splitting of surface-bound Si3H8 into adsorbed SiH3SiH2SiH2 and one hydrogen adatom on the silicon-terminated (111) face of NiSi2 precovered with 8.7 chlorine atoms per square nanometer, periodic surface cell of 1.15 square nanometres by rev-vdW-DF2 (remark: not checked against measurements; the surface itself rearranges; the layer rearranges into a higher form than its reference, and a lower one may exist) -> ΔE of reaction with adsorbates at infinite separation 0.76 eV
near-interfacial V_O in an amorphous Al2O3/SiO2 bilayer, both layers amorphous, 6.1 Å into the amorphous SiO2 from interface 1, total charge 0, reaction: among the atoms of Si-Si + HF, a step that breaks F-H and forms Si-H and Si-F by r²SCAN (remark: one path at one site in one model; a more direct path may be much lower; may include a change elsewhere in the stack; not checked against measurements) -> transition-state energy, ETS, with the bare neutral site and HF in the gas phase as the energy zero -0.18 eV